formula, space group, system, theory, result
Nb2CuC MAX phase, -, -, DFT-r2SCAN, ΔEf -0.27 eV atom⁻¹
ordered Cd0.4Hg0.6Te, Imm2, "(100) face, 4.6 Å film", DFT-HSE06, calculated Eg^dir 2.227 eV
HfMn4In, F-43m, -, DFT-HSE06, density of states N(E) averaged over approximately EF ± 0.4 eV 0.371 states/eV per atom; spin polarization near the Fermi level 11.50 %; largest local magnetic moment (spin contribution) 3.548 μ_B
Nb4W3Mo2, P-3m1, -, HSE12s, calculated energy gap 0.00 eV